First-principles data

## cubic NiBi2 intermetallic (space group Pa-3), Sb atom occupying a Bi lattice site, site fraction 1/16
DFT-HSE06 results
remark: doubtful: it includes the strain energy of another functional's geometry
substitution energy: -0.27 eV

## rhombohedral ScHCl (space group R-3m), Lu atom occupying a Sc lattice site, site fraction 1/8
PET-OMAD-S (machine-learned potential) results
remark: doubtful: it includes the strain energy of another functional's geometry
substitution energy: 0.44 eV

## tetragonal Ba2GaBi5 intermetallic (space group I4mm), Pb atom occupying a Bi lattice site (12-fold site), site fraction 1/20
DFT-PBEsol results
remark: doubtful
substitution energy: 0.03 eV

## tetragonal CdMgSi2P4 (space group I-4), Sb atom occupying a Cd lattice site, site fraction 1/4
WC results
remark: doubtful: it includes the strain energy of another functional's geometry
substitution energy: 2.34 eV

## monoclinic ordered InAs0.5Sb0.5 (space group Pm), P atom occupying a Sb lattice site (site 3 of 3), site fraction 1/6
SevenNet-0 (machine-learned potential) results
substitution energy: -0.13 eV

## Ru2Al3 (space group I4/mmm), W substituting for Ru, 1 in 10
DFT-r2SCAN results
substitution energy: 2.43 eV

## monoclinic zirconium aluminum carbide (Zr6AlC4) (space group P2_1/m), Pb atom occupying an Al lattice site, site fraction 1/4
DFT-PBEsol results
substitution energy: 0.17 eV

## triclinic AlIn5P3As3 (space group P1), Sb atom occupying a P lattice site (site 3 of 3), site fraction 1/6
r2SCAN+rVV10 results
remark: doubtful: it includes the strain energy of another functional's geometry
substitution energy: 0.80 eV

## trigonal YSc2 intermetallic (space group P-3m1), Hf atom occupying an Y lattice site, site fraction 1/9
WC results
remark: doubtful: it includes the strain energy of another functional's geometry
substitution energy: 0.17 eV

## tetragonal RhPt2 intermetallic (space group I4/mmm), Pd atom occupying a Rh lattice site, site fraction 1/9
DFT-PBEsol results
substitution energy: 0.05 eV

## orthorhombic ScIrGa intermetallic (space group Pnma), Zn atom occupying a Ga lattice site, site fraction 1/8
vdW-DF3-opt1 results
remark: doubtful: it includes the strain energy of another functional's geometry
substitution energy: 0.63 eV

## perovskite TiYO3, Sc atom occupying an Y lattice site, site fraction 1/8
DFT-HSE06 results
remark: doubtful: it includes the strain energy of another functional's geometry
substitution energy: 0.63 eV

## monoclinic sodium neptunium oxide (Na5NpO6) (space group C2/m), F atom occupying an O lattice site (site 1 of 2), site fraction 1/18
SevenNet-0 (machine-learned potential) results
substitution energy: -2.20 eV

## monoclinic In2MnS2Se2 (space group Cm), Bi atom occupying a Mn lattice site, site fraction 1/4
vdW-DF2 results
remark: doubtful: it includes the strain energy of another functional's geometry
substitution energy: 0.68 eV

## tetragonal NbTiSi2As2 (space group P4mm), Mn atom occupying a Ti lattice site, site fraction 1/4
DFT-r2SCAN results
substitution energy: 2.17 eV

## hexagonal lanthanum nickel germanide (LaNi6Ge4) (space group P-6m2), As atom occupying a Ge lattice site (9-fold site), site fraction 1/12
r2SCAN+SOC results
remark: doubtful: it includes the strain energy of another functional's geometry
substitution energy: -0.09 eV

## L12 InAg3, Bi atom occupying an Ag lattice site, site fraction 1/24
PET-OMat-S (machine-learned potential) results
substitution energy: 0.70 eV

## delafossite CuLaO2 (space group R-3m), Pt atom occupying a Cu lattice site, site fraction 1/8
optPBE-vdW results
substitution energy: 1.56 eV

## Cs2Ca2PAs (space group P4mm), La substituting for Ca, 1 in 8
DFT-r2SCAN results
substitution energy: 0.80 eV

## monoclinic yttrium copper silicide (Y3Cu4Si4) (space group C2/m), Zn atom occupying a Cu lattice site, site fraction 1/12
DFT-HSE06 results
substitution energy: 0.04 eV

## monoclinic Ge6Si5C (space group Pm), Al atom occupying a Si lattice site (site 2 of 5), site fraction 1/10
DFT-HSE06 results
substitution energy: 0.91 eV

## VMo2TaS8 (space group Pmm2), In substituting for Mo (site 2 of 2), 1 in 4
r2SCAN+rVV10 results
substitution energy: 4.03 eV

## cubic MgPtCu4 intermetallic (space group F-43m), Ag atom occupying a Mg lattice site, site fraction 1/4
TM results
remark: doubtful: the cell isn't fully relaxed
substitution energy: 0.98 eV

## cubic AgBC4N4 (space group P-43m), Cl atom occupying a C lattice site, site fraction 1/12
DFT-PBEsol results
substitution energy: 2.63 eV